{"formula": "Ti3VS6", "sg": "R-3", "xc": "r2SCAN", "C15 [GPa]": -2.1}
{"formula": "CuPt-ordered InGaAs2", "xc": "r²SCAN+rVV10", "C11 [GPa]": 117, "C12 [GPa]": 40.2, "C13 [GPa]": 35.5, "C33 [GPa]": 133, "C44 [GPa]": 31.6, "C14 [GPa]": -10.5}
{"formula": "CaMg2Ga", "sg": "Cmcm", "xc": "r2SCAN", "C44 [GPa]": 23.0, "C55 [GPa]": 48.6, "C66 [GPa]": 34.5}
{"formula": "Ba4Bi2P", "sg": "C2/m", "xc": "r²SCAN+rVV10", "C11 [GPa]": 26.8, "C12 [GPa]": 18.8, "C13 [GPa]": 19.8, "C22 [GPa]": 58.8, "C23 [GPa]": 22.7, "C33 [GPa]": 58.5}
{"formula": "Y3CoZn", "sg": "P-1", "xc": "r2SCAN", "C24 [GPa]": 7.9, "C25 [GPa]": -2.7, "C26 [GPa]": 2.0, "C34 [GPa]": -7.3, "C35 [GPa]": 0.4, "C36 [GPa]": -2.8}
{"formula": "C2H4F2O6Pb2S2", "sg": "C2/c", "xc": "r²SCAN+rVV10", "C46 [GPa]": 1.7}
{"formula": "Ba7Al13", "sg": "P-3m1", "xc": "r2SCAN", "C11 [GPa]": 81.6, "C12 [GPa]": 19.0, "C13 [GPa]": 19.5, "C33 [GPa]": 76.2, "C44 [GPa]": 29.8, "C14 [GPa]": -3.8}
{"formula": "BaRuZn2Ga", "sg": "P4/mmm", "xc": "r2SCAN", "C11 [GPa]": 172, "C12 [GPa]": 23.3, "C13 [GPa]": 16.8, "C33 [GPa]": 209, "C44 [GPa]": 14.4, "C66 [GPa]": 18.0}
{"formula": "Ni4AuZn5", "sg": "P4/mmm", "xc": "r2SCAN", "C11 [GPa]": 237, "C12 [GPa]": 103, "C13 [GPa]": 146, "C33 [GPa]": 171, "C44 [GPa]": 68.6, "C66 [GPa]": 67.4}
{"formula": "ScZrTi2As2", "sg": "I4mm", "xc": "r2SCAN", "C11 [GPa]": 195, "C12 [GPa]": 107, "C13 [GPa]": 70.6, "C33 [GPa]": 262, "C44 [GPa]": 80.5, "C66 [GPa]": 123}
{"formula": "Zr5CoSb3", "sg": "P63/mcm", "xc": "r2SCAN", "C11 [GPa]": 227, "C12 [GPa]": 83.5, "C13 [GPa]": 59.9, "C33 [GPa]": 242, "C44 [GPa]": 62.8}
{"formula": "Ca2Ag3InAl4", "sg": "P-4m2", "xc": "r2SCAN", "C11 [GPa]": 97.7, "C12 [GPa]": 39.7, "C13 [GPa]": 59.4, "C33 [GPa]": 90.7, "C44 [GPa]": 29.0, "C66 [GPa]": 29.2}
{"formula": "ErNiSn", "sg": "Pnma", "xc": "r2SCAN", "C44 [GPa]": 49.9, "C55 [GPa]": 53.9, "C66 [GPa]": 52.2}
{"formula": "TaZn3", "sg": "Pm-3m", "xc": "r2SCAN", "C11 [GPa]": 227, "C12 [GPa]": 106, "C44 [GPa]": 103}
{"formula": "Sc7Ir2Se2", "sg": "Imm2", "xc": "r2SCAN", "C11 [GPa]": 146, "C12 [GPa]": 79.1, "C13 [GPa]": 69.9, "C22 [GPa]": 149, "C23 [GPa]": 65.5, "C33 [GPa]": 121}
{"formula": "Mg4Pt5Cu", "sg": "P4/mmm", "xc": "r2SCAN", "C11 [GPa]": 239, "C12 [GPa]": 78.0, "C13 [GPa]": 136, "C33 [GPa]": 164, "C44 [GPa]": 90.8, "C66 [GPa]": 68.7}